Calculations on inward diffusion of O at the Si-terminated hexagonal MoSi$_{2}$(10$\bar{1}$1) surface (1.4 O/nm², most stable site at depth ≤ 2.15 Å → most stable site at 2.15–4.3 Å depth) with BEEF-vdW on rescaled rev-vdW-DF2 geometries (remark: not checked against measurements; a host atom moved far off its site; not the effective barrier, as the route passes a lower minimum that would trap the atom) yield an energy of the saddle point relative to the starting site, without zero-point energy of 1.32 eV.
With BEEF-vdW on rescaled rev-vdW-DF2 geometries, we obtain for surfaceward diffusion of S at RhSi(011) with the MnP structure (Si termination) (axes b < a < c, 1.3 S atoms/nm², from its most stable site up to 2.15 Å deep to that on the surface) (remark: not checked against measurements; metastable, as a structure with a displaced host atom lies over 1 eV lower; the saddle leads to a state with a displaced host atom; not the effective barrier, as the route passes a lower minimum that would trap the atom) an energy of the saddle point relative to the starting site, without zero-point energy of 0.18 eV.
With RPBE on rescaled rev-vdW-DF2 geometries, we obtain for fluorine ingress at the Co/Si-terminated (110) face of CoSi$_{2}$ (1.2 F/nm², most stable site at depth ≤ 2.15 Å → most stable site at 2.15–4.3 Å depth) (remark: not checked against measurements; not the effective barrier, as the route passes a lower minimum that would trap the atom) an energy of the saddle point relative to the starting site, without zero-point energy of 0.22 eV.
With RPBE on rescaled rev-vdW-DF2 geometries, we obtain for outward diffusion of N at the Ni/Si-terminated NiSi(010) surface (axes b < a < c, 1.7 N atoms/nm², from its most stable site 2.15 to 4.3 Å deep to that up to 2.15 Å deep) (remark: not checked against measurements; run without spin, though it may be magnetic; the saddle leads to a state with a displaced host atom; not the effective barrier, as the route passes a lower minimum that would trap the atom) an energy of the saddle point relative to the starting site, without zero-point energy of 0.29 eV.